DFT results

W2Si3As3TeS3 (P-6), (10-12) surface; r2SCAN+rVV10 (remark: may be polar); γ_surf: 0.95 J/m2